Within DFT-HSE06, Nb_{Hf}-Zr_{Hf} in monoclinic HfO2 in P21/c (charge 0, spin 1/2, about C1 symmetry, nucleus: Hf with 7 O at 2.04 to 2.24 Å, 3.41 Å from the atom with the most spin) (remark: hardly checked against measurements for such a metal; the isotropic part lacks core polarization) is found to have a Hf-177 isotropic HFCC of 19.9 MHz and an axial part (A∥ − A_iso)/2 of the ¹⁷⁷Hf hyperfine tensor of 0.47 MHz.